FeCoPdMn [I-4m2, No. 119], at the lattice parameters of FePtPdMn
functional: DFT (PBEsol)
electronic DOS in a window of about ±0.2 eV centered on the Fermi energy: 0.936 states/eV per atom
average Fermi velocity: 2.362 10⁵ m/s
near-E_F spin polarization: -52.67 %
maximum local spin moment: 3.538 Bohr magnetons

MnPdGa2 [P4/mmm]
functional: MS2
remark: not the ground state
total magnetic moment per atom: 0.57 μ_B/atom

VCo2 [Fd-3m, No. 227]
functional: RPA@PBEsol
remark: doubtful: it includes the strain energy of another functional's geometry
formation energy: 0.06 eV atom⁻¹

Zr2GeC MAX phase, biaxial ε_∥ = +2.25%, (0001) plane
functional: DFT-LDA
electronic DOS in a window of about ±0.2 eV centered on the Fermi energy: 0.373 states/eV per atom
energy difference ΔE with respect to the unstrained lattice: 13.56 meV atom⁻¹
average in-plane normal stress (+ tensile, − compressive): 6.048 GPa

TbPdC2 [Amm2, No. 38]
functional: SevenNet-0 (machine-learned potential)
volume: 13.9 Å3/atom

cubic K2SnCl6 [Fm-3m], +2% biaxial strain in the (001) plane
functional: DFT-LDA
computed minimum direct energy gap: 1.903 eV

Ge7Si [P-4m2, No. 115], biaxial ε_∥ = -1.6%, (001) plane
functional: B3LYP
remark: doubtful: the k-mesh, or the interpolation on it, may be too coarse
computed minimum direct energy gap: 1.653 eV

PdPt6 [C2/m]
functional: EAM (force field)
isotropic shear modulus μ (Hill approximation): 63.75 GPa
Hill-averaged Young's modulus: 177.8 GPa
Poisson's ratio from the Hill-averaged bulk and shear moduli: 0.395
aggregate compressional wave velocity V_P: 4.260 km s⁻¹
shear sound speed (polycrystalline): 1.775 km s⁻¹
Debye temperature (elastic): 242.6 K

Ge2S2SeTe [Pm, No. 6]
functional: HSE06+D3(BJ)
remark: doubtful: it includes the strain energy of another functional's geometry
formation energy: -0.15 eV atom⁻¹

RuCuP [F-43m, No. 216]
functional: DFT (PBEsol)
bulk elastic modulus: 210 GPa

CuCoRhF6 [P312, No. 149], moments aligned ↑↑↓
functional: r2SCAN meta-GGA
maximum local spin moment: 2.673 Bohr magnetons

V2Ir5Mn [Amm2]
functional: BEEF-vdW
remark: doubtful: it includes the strain energy of another functional's geometry
formation energy: -0.44 eV atom⁻¹

LaGeTe3 [P-31m]
functional: r2SCAN+D3(BJ)
electron effective mass: 0.48 m_e

Ca2Y3LuO8 [Cm]
functional: MACE-MPA-0 (machine-learned potential)
volume: 14.2 Å3/atom

SrSc2ZrO6 [P4/mmm], on the lattice of SrAl2ZrO6
functional: DFT (PBEsol)
average nearest-neighbour interatomic distance: 1.984 Å
average Sc-site bond length (6 nearest neighbors): 1.866 Å

ZrS2O6 [P-3m1, No. 164]
functional: DFT-LDA
volume: 13.6 Å3/atom